[rVV10] Nb2HfTe6 (No. 12): lowest zone-center optical phonon frequency (negative if imaginary) = 47.46 cm-1
[SevenNet-0 (machine-learned potential)] Cd4HgO5 (I4/m): GH = 37.01 GPa, VRH Young's modulus = 101.3 GPa, elastic stiffness constant C11 = 170.5 GPa, elastic stiffness constant C12 = 102.8 GPa, elastic stiffness constant C13 = 108.8 GPa, elastic stiffness constant C33 = 173.6 GPa